amorphous Ga-Zn mixed oxide with a molar Ga-to-Zn ratio of 1:5, Zn atom (bonded to 3 O; to 4 O without the defect; 2.43 Å from the defect) at an O vacancy holding two H (charge +2; as one H on metal and a hydroxyl; the missing O was bonded to 4 Zn; nearest metals Zn at 1.9 Å, Zn at 2.0 Å, Zn at 2.4 Å, Zn at 2.7 Å and Zn at 3.5 Å) / r²SCAN (remark: not checked against measurements; a learned potential made the glass; without the cell's charged background, about 0.2 eV higher per unit of positive charge; with the core hole its sign may differ) / Zn 1s BE shift (initial state only) vs. mean Zn BE of the defect-free film: 0.94 eV / initial-state Zn 1s core-level binding energy shift relative to the same atom in the defect-free structure: 0.80 eV
amorphous Ga-Zn oxide (Ga:Zn = 1:2), Zn atom (bonded to 3 O; to 4 O without the defect; 2.79 Å from the defect) at an O vacancy (charge +2; the missing O was bonded to 1 Ga and 3 Zn; nearest metals Zn at 2.3 Å, Zn at 2.8 Å, Zn at 3.3 Å, Zn at 3.3 Å and Zn at 3.6 Å) / r²SCAN (remark: not checked against measurements; a learned potential made the glass; includes a lasting rearrangement of the glass; without the cell's charged background, about 0.2 eV higher per unit of positive charge; with the core hole its sign may differ) / Zn 1s BE shift (initial state only) vs. mean Zn BE of the defect-free film: 0.51 eV / initial-state Zn 1s core-level binding energy shift relative to the same atom in the defect-free structure: 0.82 eV